Calculated properties

Calculations on wurtzite AlN alloyed with Sc at 25% of the cation sites ((0001) thin film under +2% biaxial strain, one quasirandom Al36Sc12N48 supercell, monodomain state) with r2SCAN (remark: not checked against measurements) yield a stiffness matrix element C11 of 309 GPa, a stiffness matrix element C12 of 128 GPa, a stiffness matrix element C13 of 123 GPa, a stiffness matrix element C33 of 202 GPa and a stiffness matrix element C44 of 119 GPa.
Calculations on wurtzite ZnO alloyed with Cd at 8.33% of the cation sites (cell and ions relaxed to zero stress, one Zn44Cd4O48 SQS cell, single ferroelectric domain) with HSE06 (remark: not checked against measurements) yield a stiffness matrix element C11 of 204 GPa, a stiffness matrix element C12 of 118 GPa, a stiffness matrix element C13 of 103 GPa, a stiffness matrix element C33 of 207 GPa and a stiffness matrix element C44 of 40 GPa.
Calculations on silicon-doped wurtzite GaN (18.8% of the cation sites) with 6.25% compensating cation vacancies (cell and ions relaxed to zero stress, one Ga36Si9N48 SQS cell, single ferroelectric domain) with r²SCAN+rVV10 (remark: not checked against measurements) yield a stiffness matrix element C11 of 349 GPa, a stiffness matrix element C12 of 125 GPa, a stiffness matrix element C13 of 90 GPa, a stiffness matrix element C33 of 375 GPa and a stiffness matrix element C44 of 95 GPa.
With PBEsol, we obtain for polar orthorhombic (Pca21) Hf0.5Zr0.5O2 with Gd on 6.25% of the cation sites and compensating vacancies on 1.56% of the O sites (ε_biax = -2%, (111) film, one Hf15Zr15Gd2O63 SQS, monodomain, axes: 1 long, 3 along P (P = 0 in fluorite)) (remark: not checked against measurements) a stiffness matrix element C11 of 393 GPa, a stiffness matrix element C22 of 381 GPa, a stiffness matrix element C33 of 371 GPa, a stiffness matrix element C23 of 134 GPa, a stiffness matrix element C13 of 138 GPa and a stiffness matrix element C12 of 171 GPa.